Computed values

1. Sc2AlF9 in P-3m1, -1.6% biaxial strain in the (0001) plane: PBEsol frequency of the lowest Γ-point optical mode (negative values denote imaginary frequencies) 28.17 cm-1, orientationally averaged electronic relative permittivity εr,∞ 2.162, static refractive index n(0) averaged over directions 1.470, Δn (ne − no) 0.015
2. BeCu2Cl4 in I-42m, at 8 GPa: GFN1-xTB (tight binding) (remark: doubtful: it relaxed to a cell whose proportions differ from the given one's by over 8%) frequency of the lowest Γ-point optical mode (negative values denote imaginary frequencies) 32.28 cm-1
3. ScGa2N3 in Imm2: PET-OMAD-S (machine-learned potential) frequency of the lowest Γ-point optical mode (negative values denote imaginary frequencies) 162.4 cm-1
4. Mg4Se3O in P-43m: PBEsol frequency of the lowest Γ-point optical mode (negative values denote imaginary frequencies) 76.01 cm-1